Computed values

Formula; Space group; Case; Functional; Remark; Result
Ir thermal ALD on Ir(111) with IrCl(CO)3 as the precursor and (CH3)3CNH2 as the co-reactant; -; doses: 10 Pa for 2 s then 100 Pa for 10 s, with 5 s purges; a mean-field microkinetic model on RPBE//rev-vdW-DF2 (worse than guessing on published processes); "this model missed its lab check; the model has no sink for the precursor's carbon, so any that stays limits growth; unlimited, CVD-like growth from an endless supply of gas"; "net Ir growth per cycle (200 °C) 0.39 atoms/nm²; net Ir growth per cycle (300 °C) 19 atoms/nm²; net Ir growth per cycle (400 °C) 650 atoms/nm²"
3C-SiC; F-43m; As_C center; HSE06; -; "distance from the As atom to its nearest neighbour, Si (charge +1) 2.19 Å; displacement of the As atom from the lattice site (charge +1) 0.00 Å"
amorphous In-Ga-Zn-O (In:Ga:Zn = 3:1:2); -; "In atom (bonded to 5 O and 1 H; to 6 O without the defect; 1.94 Å from the defect) at an O vacancy holding one H (charge +1; as H on metal; the missing O was bonded to 3 In and 1 Zn; nearest metals Zn at 2.0 Å, In at 2.2 Å, In at 2.5 Å, In at 2.5 Å and In at 3.6 Å)"; LAK on r2SCAN geometries; "such values missed their lab check, which had only other elements; a learned potential made the glass"; quadrupole coupling C_Q of ¹¹⁵In -138 MHz
a 5-atom Ir cluster on α-cristobalite SiO2(101) with 4.9 Si-CH3 per nm²; -; lowest flat-lying form; r2SCAN+rVV10; the flat form isn't level; "shortest Ir-Ir distance within the cluster 2.34 Å; shortest distance to a surface H atom 1.91 Å; net Bader charge on the cluster -0.03 e; net Hirshfeld spin moment on the cluster 1.0 μB; adhesion energy against the free cluster frozen in this shape (positive if bound) 1.35 eV"
the gas-phase ion-pair formation e⁻ + TiF → Ti⁺ + F⁻ + e⁻; -; -; B2GP-PLYP-D3(BJ)//ωB97X-D3(BJ); not checked against measurements; thermochemical threshold energy at 0 K 9.17 eV
bare Si(100), with buckled dimers (p(2×2)); -; "band of the rock of CH3 bonded to Si (the highest in wavenumber of 3 such; 3 modes per cell) at the reacting site after the step SiMe3(NMe2) → SiMe3* + NMe2*, 1.2 nm² cell"; PBEsol; the product may have lower forms; harmonic wavenumber (intensity-weighted mean) 814 cm-1
interstitial B at the coincidence interface of C54 TiSi2(001) with Ta-terminated WC-type TaN(0001); -; one solute atom per 1.38 nm², matched at 7:19 surface cells, rotated by 4.2°, TaN strained by -1.2% and -1.8%, with a the shortest axis and c the longest; PBEsol; "the same calculation in r2SCAN missed its lab check; an idealized interface, with no sites tried inside the TaN; the conductor would break within itself first"; Rice-Wang change in the work of separation per solute atom (negative if embrittling) (solute on the TaN fracture surface) 0.91 eV
w-Al0.75Sc0.25N:Y with Y at 16.7% of cation sites; -; film orientation (0001), -3% biaxial strain, Al28Sc12Y8N48 simulation cell, one quasi-random structure; r2SCAN+rVV10; -; "mean Born effective charge of Al (perpendicular to c) 2.63 e; mean Born effective charge of Al (along c) 2.71 e; mean Born effective charge of Y (perpendicular to c) 3.28 e; mean Born effective charge of Y (along c) 3.34 e; mean Born effective charge of Sc (perpendicular to c) 3.06 e; mean Born effective charge of Sc (along c) 3.22 e"
2×1-reconstructed Si(001), otherwise H-terminated; -; "reaction SiH2CH3* → SiH* + CH4(g) (elimination from an adsorbed fragment; the group's CH3 leaves with one of its own H atoms) at the two atoms of one dimer (Ge-SiH2CH3 and Ge-H), periodic surface cell, 2.36 nm²"; transition-state theory on rev-vdW-DF2//r2SCAN+rVV10; not checked against measurements; "log10 of the rate constant of crossing the barrier in s⁻¹ (400 °C) -6.0; log10 of the rate constant of crossing the barrier in s⁻¹ (600 °C) -1.6; log10 of the rate constant of crossing the barrier in s⁻¹ (800 °C) 1.2; log10 of the rate constant of crossing the barrier in s⁻¹ (1000 °C) 3.1"
amorphous Al2O3 film surface with an areal OH density of 7.2/nm²; -; "MoOCl4 adsorbed on a full inhibitor layer of ethanol (bound by EtOH + OH* → C2H5O* + H2O; 5.4 per nm²), surface cell area 1.11 nm², p = 10 Pa"; transition-state theory on rev-vdW-DF2//r2SCAN+rVV10; "not checked against measurements; one patch of a glass that a learned potential made; the slab has a lower form; with estimated vibrations"; log10 of the equilibrium fractional coverage by the intact molecule, ignoring reactions (400 °C) -9.9
the gas-phase dissociative ionization e⁻ + Me2S2 → CH3SSCH2 + H⁺ + 2 e⁻; -; parent molecule: dimethyl disulfide; PBE0-D3(BJ)//ωB97X-D3(BJ); not checked against measurements; thermochemical threshold energy at 0 K 17.53 eV
additional F atom in a-Ta36Si14N50; -; for 50% equilibrium filling of the most stable site under ideal F2 gas, averaged over the simulated samples; PBEsol on rescaled r2SCAN geometries; "not checked against measurements; a cell of the glass isn't fully settled; a learned potential made the glass"; "log10 of the gas pressure in bar (25 °C) -117.1; log10 of the gas pressure in bar (100 °C) -91.8; log10 of the gas pressure in bar (400 °C) -47.0"